Simulation summary

r2SCAN predicts that Zn₄Hg₂SeSTe₄ (C2, #5) (on the lattice of Cd4Hg2SeSTe4) has a computed band gap of 0.3 eV.
PBEsol predicts that HfZr2TiO8 (I-42m) has a computed band gap of 3.4 eV.